With PET-MAD-S 1.6+D3(BJ) (machine-learned potential), we obtain for InGa3S4 (P3m1) a c44 of 11.01 GPa and a polycrystalline Poisson's ratio ν (Hill average) of 0.261.